formula & theory & remark & result \\
\hline
a-Hf₃₂.₁Si₃.₂O₅₃.₁N₁₁.₇ & r2SCAN+rVV10 & a learned potential made the glass & ρ 9.097 g/cm³; elastic modulus 153 GPa; average coordination number of the cations 6.00; mean bond length 2.093 angstrom; energy of formation ΔE_f -3.26 eV per atom \\
amorphous antimony-sulfur (45 at.% Sb and 55 at.% S) & r2SCAN+rVV10 & a learned potential made the glass & ρ 4.286 g/cm³; elastic modulus 20.7 GPa; mean coordination number 2.52; mean bond length 2.537 angstrom; energy of formation ΔE_f -0.175 eV per atom \\
a-In₃₁Zn₅.₂Ge₄O₅₉.₈ & r2SCAN+rVV10 & a learned potential made the glass & ρ 6.485 g/cm³; elastic modulus 101 GPa; average coordination number of the cations 5.34; mean bond length 2.109 angstrom; energy of formation ΔE_f -1.75 eV per atom \\
amorphous Ge28As27S31Te14 & r2SCAN+rVV10 & a learned potential made the glass & ρ 4.207 g/cm³; elastic modulus 27.7 GPa; mean coordination number 2.82; mean bond length 2.422 angstrom; energy of formation ΔE_f -0.0697 eV per atom \\
a-Si₂₂.₃Al₁₆.₂O₄₆.₇N₁₄.₈ & r2SCAN+rVV10 & a learned potential made the glass & ρ 2.816 g/cm³; elastic modulus 140 GPa; average coordination number of the cations 4.15; mean bond length 1.733 angstrom; energy of formation ΔE_f -2.52 eV per atom \\
a-Zr₁₈.₄Ta₇Al₅.₇Lu₂.₃O₆₆.₅ & r2SCAN+rVV10 & a learned potential made the glass & ρ 6.092 g/cm³; elastic modulus 126 GPa; average coordination number of the cations 6.07; mean bond length 2.068 angstrom; energy of formation ΔE_f -3.45 eV per atom \\
a-Al₂₁.₆Y₂₁.₆O₄₀.₃N₁₆.₄ & r2SCAN+rVV10 & a learned potential made the glass & ρ 4.192 g/cm³; elastic modulus 117 GPa; average coordination number of the cations 4.98; mean bond length 2.120 angstrom; energy of formation ΔE_f -2.90 eV per atom \\
amorphous Zn46Sn23Si17W14 oxide & r2SCAN+rVV10 & a learned potential made the glass & ρ 5.466 g/cm³; elastic modulus 79.2 GPa; average coordination number of the cations 4.67; mean bond length 1.928 angstrom; energy of formation ΔE_f -2.01 eV per atom \\
a-Al₃₀.₃Zr₈.₁O₆₁.₆ & r2SCAN+rVV10 & a learned potential made the glass & ρ 3.810 g/cm³; elastic modulus 142 GPa; average coordination number of the cations 5.09; mean bond length 1.900 angstrom; energy of formation ΔE_f -3.31 eV per atom \\
a-Zr₁₃.₆Ta₁₀.₇Hf₇.₃O₆₈.₅ & r2SCAN+rVV10 & a learned potential made the glass & ρ 7.179 g/cm³; elastic modulus 121 GPa; average coordination number of the cations 6.25; mean bond length 2.080 angstrom; energy of formation ΔE_f -3.44 eV per atom \\
a-Hf₁₃.₆Zr₁₂.₅La₈.₇O₆₅.₂ & r2SCAN+rVV10 & a learned potential made the glass & ρ 7.232 g/cm³; elastic modulus 127 GPa; average coordination number of the cations 6.60; mean bond length 2.221 angstrom; energy of formation ΔE_f -3.73 eV per atom \\
amorphous La44Hf28Sr28 oxide & r2SCAN+rVV10 & a learned potential made the glass & ρ 6.539 g/cm³; elastic modulus 84.1 GPa; average coordination number of the cations 6.29; mean bond length 2.392 angstrom; energy of formation ΔE_f -3.57 eV per atom \\